compound; space group; case; functional; electronic density of states near the Fermi level (within about 0.2 eV) [states/eV per atom]
TaWGe₂Si₂(010) slab; Amm2; t_film = 7.0 Å; DFT-PBEsol; 0.676
NbWCN; P3m1; (11-20) surface, 5.8 Å film; DFT-PBEsol; 0.630